formula & system & theory & remark & stable charge state at the VBM of InP [e] & stable charge state at the CBM of InP [e] \\
\hline
P_In near the Al$_{2}$O$_{3}$/In-terminated InP(001) interface & 0.9 Å into the InP from interface 1, the upper cation-terminated (001) face of InP against Al2O3, at a site bonded to 3 O + 2 P & HSE06 & one site in one model; shallow levels aren't counted & 0.00 & -1 \\
interstitial H near the interface of HfO2 on In-terminated InP(001) & 1.5 Å into the InP from interface 2, the lower cation-terminated (001) face of InP against HfO2, bonded to 1 P at charge +1, bonded to 1 P at charge -1 & TASK & one site in one model; shallow levels aren't counted & 1 & -1 \\